Simulation summary

[r2SCAN+rVV10] nickel indium telluride (Ni₂InTe₃) (space group P3̄m1): resistivity times mean free path along worst axis = 35.5 ×10⁻¹⁶ Ω m²
[DFT-r2SCAN] Ti3PtN (space group Cmcm): resistivity times mean free path along worst axis = 23.8 ×10⁻¹⁶ Ω m²
[DFT-r2SCAN] intermetallic Mg₅Ir₂ (space group P6₃/mmc): resistivity times mean free path along worst axis = 32.7 ×10⁻¹⁶ Ω m²
[DFT-r2SCAN] intermetallic Y₆Ru₅Cu (space group Cmmm): resistivity times mean free path along worst axis = 15.5 ×10⁻¹⁶ Ω m²
[DFT-r2SCAN] intermetallic ZrRhAuZn (space group I4̄m2): resistivity times mean free path along worst axis = 62.5 ×10⁻¹⁶ Ω m²
[DFT-r2SCAN] NbPd12Cu3 (space group P4/mmm): resistivity times mean free path along worst axis = 30.0 ×10⁻¹⁶ Ω m²
[DFT-r2SCAN] silver titanium sulfide (AgTi₆S₁₂) (space group C2/m): resistivity times mean free path along worst axis = 95.7 ×10⁻¹⁶ Ω m²
[DFT-r2SCAN] Ba3Sr3Ag2In (space group P-62m): resistivity times mean free path along worst axis = 41.7 ×10⁻¹⁶ Ω m², spin polarisation of current = -32 %